{"formula": "CaMg2Cu4", "sg": "I4/mcm, No. 140", "xc": "SevenNet-0 (machine-learned potential)", "volume [Å³/atom]": 17.6}
{"formula": "weberite-type Na2Te2O7", "xc": "PBEsol", "volume [Å³/atom]": 12.6}